Computed values

## cubic GaN, doped with 10^16.5 cm⁻³ Mg, grown at 650 °C with anion share 1 and 10^0 bar of hydrogen, annealed at 650 °C
Our DFT code (r2SCAN) results
remark: hydrogen from H2 or its compound with the anion, whichever gives it the lower chemical potential
EF at room temperature: 0.211 eV
acceptor level above the valence band maximum: 0.127 eV

## crystal of ZnO grown under hydrogen at 10^0 bar, anion share 1 and a temperature of 900 °C, with sodium doping of 10^15.9 per cm³
VASP (PBEsol) results
remark: hydrogen from H2 or its compound with the anion, whichever gives it the lower chemical potential
EF at room temperature: 0.255 eV
acceptor level above the valence band maximum: 0.234 eV
common logarithm of the solubility per cubic centimeter: 20.43
chemical-potential supersaturation: -1.32 eV

## GeO2, doped with 10^19 cm⁻³ Ga, grown at 600 °C with anion share 1 and 10^−1 bar of hydrogen, annealed at 600 °C
VASP (PBEsol with hybrid band edges) results
remark: hydrogen from H2 or its compound with the anion, whichever gives it the lower chemical potential
EF at room temperature: 0.559 eV
acceptor level above the valence band maximum: 0.178 eV
common logarithm of the solubility per cubic centimeter: 17.66
chemical-potential supersaturation: 0.373 eV